DFT results

wurtzite GaN in P63mc, interstitial H next to interstitial N, charge 0, atom: Ga with 4 N at 1.86 to 1.94 Å, 2.8 Å from the defect by PBEsol ΔSCF on r2SCAN geometries (remark: such values missed their lab check, which had only other elements) => Ga 2p core-level shift relative to the perfect crystal -0.26 eV
amorphous-phase Ga2O3, Ga atom (neighbours O at 1.86, 1.92 and 1.94 Å; H at 1.54 Å; nearest metal Ga at 3.16 Å; 1.54 Å from the defect) at an O vacancy holding one H (charge +1; as H on metal; the missing O was bonded to 3 Ga; nearest metals Ga at 1.7 Å, Ga at 2.5 Å, Ga at 2.6 Å, Ga at 3.6 Å and Ga at 3.6 Å) by LAK ΔSCF on r2SCAN geometries (remark: not checked against measurements; a learned potential made the glass; includes a lasting rearrangement of the glass; without the cell's charged background, about 0.2 eV higher per unit of positive charge) => Ga 2p BE shift vs. mean Ga BE of the defect-free film 0.09 eV
a-InGaZnO4 model prepared by cooling at 3 K/ps, Ga atom (neighbours O at 1.84, 1.85, 1.88 and 1.89 Å; nearest metal Zn at 2.98 Å; 3.36 Å from the defect) at interstitial H (charge +1; as a hydroxyl; nearest metals Zn at 2.3 Å, In at 2.7 Å, In at 2.7 Å, In at 2.8 Å and Zn at 3.0 Å) by r2SCAN ΔSCF (remark: not checked against measurements; a learned potential made the glass; without the cell's charged background, about 0.2 eV higher per unit of positive charge) => Ga 2p BE shift vs. mean Ga BE of the defect-free film -0.04 eV
indium gallium oxide (amorphous, 1 In per 1 Ga), Ga atom (with a share of the trapped electrons; neighbours O at 1.89, 1.93 and 1.96 Å; nearest metal In at 2.77 Å; 1.69 Å from the defect) at an O vacancy holding one H (charge -1; as H on metal; the missing O was bonded to 3 In and 1 Ga; nearest metals Ga at 1.7 Å, In at 1.8 Å, In at 2.5 Å, Ga at 3.6 Å and Ga at 3.7 Å) by r2SCAN ΔSCF (remark: not checked against measurements; a learned potential made the glass; metals trap two of the electrons, and in HSE06 such forms are almost never as stable as charge +1; without the cell's charged background, about 0.2 eV higher per unit of positive charge) => Ga 2p BE shift vs. mean Ga BE of the defect-free film -0.47 eV
In-Ga-Zn oxide (amorphous, 2:1:2 metal atomic ratio), Ga atom (neighbours O at 1.81, 1.82, 1.86 and 1.91 Å; nearest metal Ga at 3.20 Å), no defects, quench #1 by r2SCAN ΔSCF (remark: not checked against measurements; a learned potential made the glass) => Ga 2p BE shift vs. mean Ga BE of the defect-free film 0.28 eV
gallium zinc oxide (amorphous, 5 Ga per 1 Zn), Ga atom (with a share of the trapped electrons; neighbours O at 1.91, 1.93 and 1.93 Å; nearest metal Zn at 2.54 Å; 1.61 Å from the defect) at an O vacancy (charge 0; the missing O was bonded to 2 Ga and 2 Zn; nearest metals Zn at 1.6 Å, Ga at 1.6 Å, Zn at 2.2 Å, Ga at 2.3 Å and Ga at 3.2 Å) by LAK ΔSCF on r2SCAN geometries (remark: not checked against measurements; a learned potential made the glass) => Ga 2p BE shift vs. mean Ga BE of the defect-free film -0.69 eV
In-Ga-Zn oxide (amorphous, 1:3:2 metal atomic ratio), Ga atom (with a share of the trapped electrons; neighbours O at 1.85, 1.85 and 1.86 Å; nearest metal In at 2.67 Å; 1.6 Å from the defect) at an O vacancy (charge 0; the missing O was bonded to 2 In, 1 Ga and 1 Zn; nearest metals In at 1.4 Å, Ga at 1.6 Å, In at 2.5 Å, Zn at 2.6 Å and Ga at 3.7 Å) by LAK ΔSCF on r2SCAN geometries (remark: not checked against measurements; a learned potential made the glass) => Ga 2p BE shift vs. mean Ga BE of the defect-free film -0.56 eV
amorphous Ga-Zn oxide (Ga:Zn = 1:1), Ga atom (with a share of the trapped electrons; neighbours O at 1.88, 1.91 and 2.00 Å; nearest metal Zn at 2.38 Å; 1.34 Å from the defect) at an O vacancy holding one H (charge -1; as H on metal; the missing O was bonded to 2 Ga and 2 Zn; nearest metals Ga at 1.3 Å, Zn at 1.8 Å, Zn at 2.1 Å, Zn at 3.2 Å and Zn at 3.4 Å) by LAK ΔSCF on r2SCAN geometries (remark: not checked against measurements; a learned potential made the glass; metals trap two of the electrons, and in HSE06 such forms are almost never as stable as charge +1; without the cell's charged background, about 0.2 eV higher per unit of positive charge) => Ga 2p BE shift vs. mean Ga BE of the defect-free film -1.00 eV
In-Ga-Zn oxide (amorphous, 2:1:3 metal atomic ratio), Ga atom (neighbours O at 1.83, 1.85 and 1.85 Å; H at 1.68 Å; nearest metal In at 3.04 Å; 1.68 Å from the defect) at an O vacancy holding one H (charge +1; as H on metal; the missing O was bonded to 1 In, 1 Ga and 2 Zn; nearest metals Ga at 1.8 Å, Zn at 2.0 Å, Zn at 2.4 Å, In at 2.6 Å and Zn at 3.5 Å) by HSE06 ΔSCF on r2SCAN geometries (remark: not checked against measurements; a learned potential made the glass; without the cell's charged background, about 0.2 eV higher per unit of positive charge) => Ga 2p BE shift vs. mean Ga BE of the defect-free film 0.37 eV
zinc-blende GaAs in F-43m, no. 216, N_As-O_As complex, charge +1, atom: Ga with 1 N at 1.97 Å and 2 As at 2.45 Å, 2.0 Å from the defect by PBEsol ΔSCF on r2SCAN geometries (remark: such values missed their lab check, which had only other elements; one k-point can split like atoms by about 0.3 eV) => Ga 2p core-level shift relative to the perfect crystal 0.93 eV
In-Ga-Zn oxide (amorphous, 1:2:1 metal atomic ratio), Ga atom (with a share of the trapped electrons; neighbours O at 1.84, 1.86 and 1.89 Å; nearest metal In at 2.67 Å; 4.7 Å from the defect) at interstitial H (charge -1; as a hydroxyl; nearest metals Ga at 2.4 Å, In at 2.5 Å, Ga at 3.0 Å, In at 3.3 Å and Ga at 3.3 Å) by r2SCAN ΔSCF (remark: not checked against measurements; a learned potential made the glass; metals trap two of the electrons, and in HSE06 such forms are almost never as stable as charge +1; includes a lasting rearrangement of the glass; without the cell's charged background, about 0.2 eV higher per unit of positive charge) => Ga 2p BE shift vs. mean Ga BE of the defect-free film -0.17 eV
amorphous SiO2 on β-Ga2O3(001), Ga atom (bonded to 4 O at 1.81 to 1.85 Å; 4.5 Å into the β-Ga2O3 from the interface) in a stack by HSE06 ΔSCF (remark: atoms' shifts narrowly missed their lab check; one small model of the interface) => Ga 2p photoemission peak shift on the binding-energy scale, measured from the mean position inside the β-Ga2O3 -0.28 eV